We ran r2SCAN ΔSCF on r2SCAN+rVV10 geometries on a surface W atom (bonded to 10 W, and to Cl of the adsorbate; level with the adsorbate-free surface's top heavy atom; one of 2 alike) beside reacted AlMe2Cl (split into C2H6Al (on W) and Cl (on W)) on bare (110)-oriented tungsten surface (areal coverage of 0.88 per square nanometer) (remark: its lab check passed, but had no case like this; other products may be lower) and found that its core-level W 4f7/2 binding energy (from the Fermi level, calibrated to one measured line) is 31.25 eV, its core-level W 4f7/2 binding-energy shift (relative to the substrate's own line) is -0.14 eV, its initial-state part of the W 4f7/2 shift (relative to the substrate's own line) is 0.08 eV and its final-state (screening) part of the W 4f7/2 shift (relative to the substrate's own line) is -0.22 eV.